Calculated properties

[r2SCAN, against HSE06's band edges] ZnBeO2 (zinc beryllium oxide) (P4_12_12), interstitial gold: defect's deepest level, from the nearer band edge = 1.37 eV
[r2SCAN, against HSE06's band edges] ZnMgSiO4 (P4_122), interstitial gold: defect's deepest level, from the nearer band edge = 0.98 eV
[a hydrogen-like model (on r2SCAN+rVV10's band mass)] antiperovskite SnSr3O, lanthanum-for-strontium substitution (remark: a hydrogen-like estimate): defect's deepest level, from the nearer band edge = 0.00 eV, La's donor level below the conduction-band bottom = 0.00 eV
[r2SCAN, against HSE06's band edges] Li2MgHf2N4 (lithium magnesium hafnium nitride) (R-3m), nitrogen monovacancy: defect's deepest level, from the nearer band edge = 1.03 eV
[r2SCAN+rVV10, against HSE06's band edges] Al16P8I13Br11 (P1), tellurium-for-iodine substitution: defect's deepest level, from the nearer band edge = 1.03 eV, defect's acceptor level, above the valence-band top = 1.03 eV, defect's classical barrier to capture = 1.49 eV, peak energy of the acceptor's emission = 1.39 eV
[r2SCAN+rVV10, against HSE06's band edges] MgInGaTe4 (magnesium indium gallium telluride) (I-4), antimony-for-tellurium substitution: defect's deepest level, from the nearer band edge = 0.81 eV, defect's donor level, below the conduction-band bottom = 2.09 eV, Sb's acceptor level above the valence-band top = 0.81 eV
[r2SCAN, against HSE06's band edges] CuCa2O2Br (R-3m), sodium-for-calcium substitution: defect's deepest level, from the nearer band edge = 1.16 eV, dopant acceptor level above the valence-band top = 1.16 eV
[r2SCAN+rVV10, against HSE06's band edges] W2BiSe3SBr2Cl (P1), arsenic-for-selenium substitution: defect's deepest level, from the nearer band edge = 0.10 eV, defect's acceptor level, above the valence-band top = 0.10 eV
[r2SCAN, against HSE06's band edges] ZnAlON (Pmc21), Be on Al's site: defect's deepest level, from the nearer band edge = 0.85 eV, defect's acceptor level, above the valence-band top = 0.85 eV
[r2SCAN+rVV10, against HSE06's band edges] CdSiTe3 (P42/mnm), Cd vacancy: defect's deepest level, from the nearer band edge = 0.75 eV
[r2SCAN+rVV10, against HSE06's band edges] In7AsP6 (I-4m2), interstitial hydrogen: defect's deepest level, from the nearer band edge = 0.17 eV, defect's donor level, below the conduction-band bottom = 0.17 eV, defect's acceptor level, above the valence-band top = 1.06 eV, formation energy of interstitial H⁺ at the valence-band top = 0.95 eV